Computed values

When a Pb_Mg center in periclase (MgO) (charge +1, spin 1/2, about Oh symmetry, nucleus: Pb with 6 O at 2.24 Å, part of the defect and with the most spin) is calculated with r2SCAN on HSE06 geometries (remark: the isotropic part lacks core polarization), the a_iso for ²⁰⁷Pb is 41213 MHz and the anisotropic ²⁰⁷Pb hyperfine constant b (A∥ = a + 2b) is 0.00 MHz.